Al₄AsP₃ (P6₃mc) was studied in r²SCAN, where its r2SCAN-calculated ε_inf equals 7.59.
Within r²SCAN, a neutral O vacancy in Pb3Sc4O12 (R3) (O-rich) is found to have a ΔE_f of 1.78 eV.
LiAgHgGeS₄ (Pc) was studied in r²SCAN, where its ρ equals 4.81 g/cc, its energy above the convex hull of competing phases equals -3 meV/atom and its cohesion energy equals 3.16 eV/atom.
AlP (Pbam) was studied in r2SCAN+rVV10, where its V/N equals 20.8 Å^3/atom.
When KBiO3 (phase not stated) is measured, the band gap is 2.04 eV. cubic KBiO₃ (Pn-3) was studied in HSE06, where its computed smallest direct band-gap energy E_g,dir equals 2.22 eV, its bandgap calculated with spin–orbit coupling (SOC) equals 2.18 eV, its ρ equals 5.88 g/cc and its energy above the convex hull of competing phases equals 14 meV/atom.
When BaO (Fm-3m) is measured, the refractive index is 1.9 (at 589 nm). Within r2SCAN, of the electrons alone, at long wavelengths, rock-salt BaO (Fm-3m) is found to have a n_max − n_min of 0.000 and a refr. index of 1.970.
Mg₂TaN₃ (C2/c) was studied in DD-r2SCANH with spin-orbit coupling, where its computed electronic band gap equals 1.75 eV.
Cu₁₆Cd₇PtSi₈Te₈S₂₄ (Cm) was studied in r2SCANh, where its net spin moment equals 0.00 μB/atom.
LiPrCo₂₆Ni₁₄Al₄B₁₂(0001) (R3m) was studied in r²SCAN, where its hydrogen adsorption energy calculated with the r²SCAN functional equals -0.63 eV.
Within r²SCAN, Ba₂La₃As₂S₃ (I4/mmm) is found to have a formation enthalpy of -2.16 eV/atom.
Within r²SCAN, Zr₂TaGa(331) (Fm-3m) is found to have a workfunction of 3.79 eV.
Within r²SCAN, MnTiN₂ (P4/nmm) is found to have a formation enthalpy of -1.25 eV/atom.
Pt₄Zn(100) (I4/m) was studied in r²SCAN, where its surface formation energy equals 1.79 J m⁻².
Within HSE06 with spin-orbit coupling where it matters, at 300 K, Zn₄Sb₂O₉ (P-3c1) (carriers: electrons) is found to have a conduction-band DOS effective mass from HSE06 of 0.26 m_e.
RbDyS2 (R-3m) was studied in HSE06 (remark: 4f levels left out), where its computed electronic band gap equals 3.19 eV.
cubic CaGeO₃ perovskite(211) was studied in r2SCAN+rVV10, where its ionization potential (IP) equals 6.94 eV.
The (010) surface of CaTiN2 (Cmc21) was studied in r²SCAN (remark: on (010), next to Ca and N), where its r2SCAN H₂* dissociation barrier equals 0.06 eV, its transition-state energy E_TS for dissociative adsorption of H₂ (r²SCAN) equals -0.12 eV and its r2SCAN dissociative adsorption energy of H₂ (adjacent fragments) equals -1.17 eV.
MgZnBe₂Se₄ (Pc) was studied in a search for surface states (r2SCAN) (remark: may differ on a face or cut of like energy), where its computed combined extension of occupied and unoccupied surface states into the gap equals 0.00 eV, its computed extent of occupied surface states into the band gap equals 0.00 eV and its computed in-gap extent of unoccupied surface states below the bulk CBM equals 0.00 eV.
Within r²SCAN, LuAg4Sc3S8 (R3m) is found to have a V/N of 21.3 Å^3/atom.
Within r²SCAN, KTe₂ (I4/mcm) is found to have a B_0 of 20 GPa.
Re₃Si (P4₂/n) was studied in r²SCAN (remark: with spin-orbit coupling), where its energy above the convex hull of competing phases equals 102 meV/atom.
Within HSE06, Na16B8O21 (P1) is found to have a computed smallest direct band-gap energy E_g,dir of 5.29 eV and a ρ of 2.54 g/cc.
CaBi2Mn3O11 (Pn-3) was studied in SCAN, where its ρ equals 7.18 g/cc and its electronic density of states at the Fermi level N(E_F) equals 0.51 per eV per atom.
Within r2SCAN+rVV10, the (001) surface of VO(AsO4) (P4/n) is found to have a semilocal ionization energy of 8.40 eV and an electron affinity E_ea calculated with a semilocal XC functional of 5.93 eV.
In experiments on Ca2SnS4 (orthorhombic), the band gap is 2.32 eV. olivine-type Ca₂SnS₄ was studied in GW (G0W0@r2SCAN), where its computed electronic band gap equals 4.18 eV.
Ba2La8Al2Sb2O3 (P4/mmm) was studied in r2SCAN+rVV10, where its V/N equals 28.1 Å^3/atom.
Within r²SCAN, ZnBe₁₅Se₁₆(301) (C2/m) (remark: perhaps lowered by a distortion) is found to have a surface formation energy of 0.08 J m⁻².
Dilute-limit Cu incorporation in Mo₂N (I4₁/amd) was studied in r²SCAN, where its Cu solution energy E_sol equals 0.85 eV, its E_sol(Cu) at the solubility limit equals 0.85 eV, its Cu impurity relaxation volume Ω_rel equals -0.8 Å^3 and its enthalpy of solution at saturation relative to that from the pure element equals 0.00 eV.
Tl2SbF7 (P-1) was studied in r²SCAN, where its formation enthalpy equals -2.36 eV/atom.
Bi₂Sb₂SiO₈ (Pcca) was studied in HSE06, where its computed smallest direct band-gap energy E_g,dir equals 2.91 eV and its bandgap calculated with spin–orbit coupling (SOC) equals 2.81 eV.
Hf5Ir2Cu3AlSn4 (Cmc21) was studied in r²SCAN, where its formation enthalpy equals -0.51 eV/atom.
BeGaAlGeN₄ (I-4) was studied in HSEsol, where its computed smallest direct band-gap energy E_g,dir equals 4.45 eV, its ρ equals 4.95 g/cc and its energy above the convex hull of competing phases equals 29 meV/atom.